formula  space group  case  method  remark  binding energy E_b (positive values indicate an attractive interaction) [eV]
Mo  Im3̄m  substitutional-interstitial Ni-C pair (Ni on the Mo site), 108-site supercell, 3.59 Å apart, sharing 2 host neighbours, C beside 6 Mo  PBEsol on rescaled r2SCAN geometries  not checked against measurements; the interaction reaches far, so further shells and periodic images may matter  0.138